Computed values

Calculations on w-ZnO with 2.08% Ce and 2.08% compensating vacancies on the cation sublattice (fully relaxed Zn46CeO48 supercell, one special quasi-random structure) with r2SCAN+rVV10 yield a mean Bader charge of Zn of 1.29 e, a mean Bader charge of Ce of 2.34 e and a mean Bader charge of O of -1.28 e.
With DFT (r2SCAN), we obtain for a Ga atom (with a share of the trapped electrons; neighbours O at 1.85, 1.90 and 2.00 Å; nearest metal In at 2.61 Å; 2.61 Å from the defect) at interstitial H (charge -1; as a hydroxyl; nearest metals Ga at 2.3 Å, Ga at 2.4 Å, Ga at 2.6 Å, Ga at 2.7 Å and Ga at 2.8 Å) in amorphous In-Ga-Zn oxide (In:Ga:Zn = 1:4:1) (remark: a learned potential made the glass; metals trap two of the electrons, and in HSE06 such forms are almost never as stable as charge +1; includes a lasting rearrangement of the glass) a gain of s electrons in the atom's sphere (relative to the same atom without the defect) of 0.11.
With HSE06 (partly with r2SCAN force constants) + T-matrix and Boltzmann transport, we obtain for interstitial C in beta-Ga2O3 [C2/m] (charge +4, no free-carrier scattering, 1e20 defects/cm³) (remark: the same calculation in r2SCAN missed its lab check on dopants that give free carriers; the defect's scattering is probably a little low; rough, as a distortion around the defect is nearly unstable) a mean phonon-defect scattering rate (1.5 THz) of 78 ns⁻¹, a mean phonon-defect scattering rate (2 THz) of 160 ns⁻¹, a mean phonon-defect scattering rate (3 THz) of 250 ns⁻¹, a mean phonon-defect scattering rate (4 THz) of 220 ns⁻¹ and a mean phonon-defect scattering rate (6 THz) of 210 ns⁻¹.
Calculations on CH2 adsorbed on Mo(110) precovered with 2.9 (CH3)3CN per nm² (1.75 nm² cell) with r2SCAN+rVV10//rev-vdW-DF2 (remark: the same calculation in rev-vdW-DF2 missed its lab check on clean surfaces) yield a formation energy (against CH4(g) and H2(g)) of 0.36 eV.
Calculations on N on O's site next to interstitial Cu in alpha-Al2O3 [R-3c] (charge +2, spin 1, about C1 symmetry, nucleus: O with 4 Al at 1.86 to 1.99 Å, 4.59 Å from the atom with the most spin) with hybrid DFT (HSE06) yield an isotropic ¹⁷O hyperfine coupling a of -4.41 MHz, an axial ¹⁷O hyperfine coupling b (A∥ = a + 2b) of -2.08 MHz, a quadrupole coupling eQVzz/h of ¹⁷O of 2.41 MHz, a field-gradient asymmetry η of 0.51, a net spin on the atom (in its Voronoi cell) of 0.023 electrons and a net s spin on the atom (in its PAW sphere) of 0.001 electrons.
Calculations on the band of the W-O stretch of O bonded to Ga and W (mixed with the Ga-O stretch of O bonded to Ga and W; one mode per cell) at the reacting site after the step O-H* + WF6 → O-WF5* + HF on OH-terminated amorphous InGaZnO4 (6.9 OH nm⁻²) (cell area 1.2 nm²) with rev-vdW-DF2 (remark: one small patch, and a learned potential made the glass; the product may have lower forms) yield a mean length of the stretching bonds of 1.808 Å.
Calculations on an I atom (bonded to Hf, and to Hf of the surface; I-Hf 2.95 Å, I-surface Hf 3.03 Å) of intact adsorbed HfI4 on clean monoclinic HfO2(-111) slab (θ = 0.76 nm⁻²) with r2SCAN ΔSCF on r2SCAN+rVV10 geometries (remark: not checked against measurements) yield a core-level I 3d5/2 binding-energy shift (relative to I bonded to Hf in gaseous HfI4) of -1.77 eV, an initial-state part of the I 3d5/2 shift (relative to I bonded to Hf in gaseous HfI4) of -0.67 eV and a final-state (screening) part of the I 3d5/2 shift (relative to I bonded to Hf in gaseous HfI4) of -1.10 eV.
Calculations on the As_N-Be_Ga associate in α-GaN (charge 0, spin 1/2, about Cs symmetry, nucleus: Ga with 4 N at 1.94 to 1.95 Å, 4.77 Å from the atom with the most spin, mean of 2 alike) with hybrid DFT (HSE06) (remark: the sign means little, as η is near 1) yield a quadrupole coupling eQVzz/h of ⁶⁹Ga of 3.20 MHz and a field-gradient asymmetry η of 0.97.
With binary-encounter-Bethe (BEB) theory on G0W0 levels//ωB97X-D3(BJ), we obtain for gaseous Ge(OH) (name: hydroxogermanium) (remark: this method missed its lab check) a peak total electron-impact ionization cross section of 5.96 Å².
With ωB97M-V/SMD//B3LYP-D4, we obtain for Si–Sn bond cleavage in SiH2(OH)-SnH3 (a cluster model of SiGeSn) by F⁻ in aqueous solution (extra explicit waters: 3, etchant: 1 M, mechanism: associative) (remark: this method missed its lab check; no saddle was found, so a constrained structure stands in for it) a Gibbs energy of the first transition state relative to the separated reactants (Si-F forms, 25 °C) of 35.0 kJ/mol.
With PW6B95-D3(BJ)//ωB97X-D3(BJ), we obtain for gaseous Rh(PH2)Cl2 (remark: the singlet is spin-contaminated, so the true gap may be twice this) an energy of the singlet relative to the triplet of 14.3 kJ/mol.
Calculations on a Si-on-C antisite complexed with vanadium substituting for Si in 4H-SiC [No. 186] (4H polytype, charge 0, spin 1/2, on the quasi-cubic site of C and the quasi-cubic site of Si, about C1 symmetry, nucleus: C with 3 Si at 1.85 to 1.86 Å and 1 V at 1.97 Å, 1.97 Å from the atom with the most spin) with hybrid DFT (HSE06) yield a principal ¹³C hyperfine value (smallest in size) of -9.58 MHz, a principal ¹³C hyperfine value (middle in size) of -16.7 MHz, a principal ¹³C hyperfine value (largest in size) of -17.4 MHz and a core-polarization part of the isotropic ¹³C hyperfine coupling of 1.06 MHz.
With rev-vdW-DF2, we obtain for AlH(CH3)2* dissociation to Al(CH3)2* + H* on the (110) face of Al-terminated Al3Ti carrying 3.6 CH3CH(CH3)O per nm² (surface cell area 1.4 nm²) (remark: this method puts whole depositions too far uphill; the layer rearranges into a higher form than its reference, and a lower one may exist; an adsorbed state may be short-lived) a reaction energy (each species adsorbed separately) of -0.79 eV.
With HSE06 ΔSCF on r2SCAN+rVV10 geometries, we obtain for a surface Al atom (bonded to 4 N, and to W of the adsorbate; 1.1 Å below the adsorbate-free surface's top heavy atom) beside reacted W(NtBu)2(NMe2)2 (split into C10H24N3W (on Al and N) and C2H6N (on Al)) on bare AlN(10-10) (coverage 0.59 per nm²) (remark: its lab check passed, but had no case like this; its calibration, in a metal, may not carry over; other products may be lower) a core-level Al 2p3/2 binding energy (from the vacuum level of the adsorbate-free surface, calibrated to one measured line) of 77.56 eV.
With r2SCAN+rVV10//rev-vdW-DF2, we obtain for SiH2CH3 adsorbed on Si-terminated CoSi2(111) precovered with 5.4 CH3 per nm² (1.12 nm² cell) (remark: the same calculation in rev-vdW-DF2 missed its lab check on clean surfaces; the surface itself rearranges) a formation energy (against CH4(g), SiH4(g) and H2(g)) of -0.56 eV and a change in adsorption energy from the clean surface (positive if weaker) of 0.18 eV.
Calculations on the reaction CH3O* → HCHO* + H* on Al/Ru-terminated RuAl(110) with optB88-vdW//rev-vdW-DF2 (remark: not checked against measurements) yield a reaction energy (each species adsorbed separately) of 0.00 eV.
With PBEsol ΔSCF on r2SCAN+rVV10 geometries, we obtain for a surface W atom (bonded to 10 W, and to W of the adsorbate; level with the adsorbate-free surface's top heavy atom; one of 2 alike) beside the adsorbed product of the step WF4* → WF3* + F* (earlier: WF6 dissociates at its bond to F, then the fragment gives F to the face) on pristine tungsten (110) substrate (θ = 0.88 nm⁻²) (remark: its lab check passed, but had no case like this; the product may have lower forms) a core-level W 4f7/2 binding energy (from the Fermi level, calibrated to one measured line) of 31.01 eV and a core-level W 4f7/2 binding-energy shift (relative to the substrate's own line) of -0.38 eV.
Calculations on CNH* → CN* + H* on η2-CuAl(001) (Al/Cu-terminated, axis convention b < c < a) with rev-vdW-DF2 yield a N-H distance in the transition state (breaking bond) of 1.24 Å, a magnitude of the transition state's imaginary frequency (rigid slab) of 783 cm-1, a net Bader charge on the adsorbate in the transition state of -0.90 e and a zero-point correction to the forward barrier of -0.20 eV.
With r2SCAN ΔSCF on HSE06 geometries, we obtain for a Ge atom (bonded to 4 Si at 2.39 to 2.40 Å; 3.8 Å from the defect's centre; 6.2 Å into the Si0.75Ge0.25 from the other interface) at a Ge vacancy (charge 0; 7.6 Å into the Si0.75Ge0.25 from the interface) in a stack of heteroepitaxial Si0.75Ge0.25 on Si(001) constrained to the substrate's in-plane lattice constant (remark: atoms' shifts narrowly missed their lab check; one small model of the interface) a core-level Ge 2p binding-energy shift (relative to the same atom without the defect) of -0.11 eV.
Calculations on the etch step (*N)3SiF + HF(g) + HF(g) → (*N)2SiF2 + *NH + HF(g) (HF breaking the Si-N back bond, with a second HF as the proton's relay) on amorphous Si3N4 surface terminated with 4.3 NH2 and 4.3 NH per nm² (reacting Si: initial d(Si-F) = 1.61 Å, d(Si-N) = 1.74, 1.74, 1.75 Å, 1.74 Å bond broken, 1.16 nm² supercell) with RPBE//r2SCAN+rVV10 (remark: r2SCAN+rVV10 missed its lab check on barriers; a barrierless path may exist; a higher saddle may lie on the way; a lower path may exist; a proton is already shared or passed in the adsorbed state; its edge-sharing tetrahedra may be unusually reactive; one patch of a glass that a learned potential made; one site of one small amorphous model; the surface is metastable, as it has a lower form) yield an activation barrier (from the adsorbed state) of 2.17 eV.
With rev-vdW-DF2, we obtain for an ordered monolayer of the thiol C6H6S (R-SH → RS* + ½ H2, R = phenyl) on bare NiAl(110) (4.33 molecules per nm², 2 per cell) a mean number of bonds to the surface of 3 per molecule, a mean bond length from the molecule's S to the surface's Ni of 2.26 Å and a mean bond length from the molecule's S to the surface's Al of 2.47 Å.
Calculations on gaseous IrS2 (name: iridium disulfide) with binary-encounter-Bethe (BEB) theory on G0W0 levels//ωB97X-D3(BJ) (remark: not checked against measurements; spin-contaminated) yield a peak total electron-impact ionization cross section of 14.1 Å² and an electron energy at the peak of the ionization cross section of 64 eV.
With RPBE ΔSCF on r2SCAN+rVV10 geometries, we obtain for a surface Ru atom (bonded to 3 H and 9 Ru, and to Si of the adsorbate; 0.2 Å above the adsorbate-free surface's top heavy atom) beside intact adsorbed SiH2 on Ru(0001) fully covered with fcc-site H (θ = 0.99 nm⁻²) (remark: its lab check passed, but had no case like this; a bond of the surface opens) a core-level Ru 3d5/2 binding energy (from the Fermi level, calibrated to one measured line) of 280.02 eV and a core-level Ru 3d5/2 binding-energy shift (relative to the substrate's own line) of 0.03 eV.
Calculations on H_i in Ta4N5 [No. 87] (at 1 bar H2, assuming no compound formation) with PBEsol on rescaled r2SCAN geometries (remark: not checked against measurements) yield a log10 of the solubility in H atoms per host atom (100 °C) of -20.4, a log10 of the solubility in H atoms per host atom (400 °C) of -13.0 and a log10 of the solubility in H atoms per host atom (800 °C) of -9.6.